We ran DFT-r2SCAN on Gd replacing Hf (GdHf) in HfO2 glass (site-averaged, E_F at VBM, referenced to hcp Gd and hcp Hf) (remark: the same calculation in HSE06 failed its lab check; a learned potential made the glass) and found that its formation energy E^f[X^q] at q = 0 is 2.64 eV and its formation energy E^f[X^q] at q = -1 is 3.18 eV.

We ran DFT-r2SCAN on glassy iron-molybdenum-aluminum-boron (67 at.% Fe, 10 at.% Mo, 8 at.% Al and 15 at.% B) (remark: a learned potential made the glass; this method failed its lab check) and found that its lattice component of the thermal conductivity at 300 K is 0.85 W/m·K.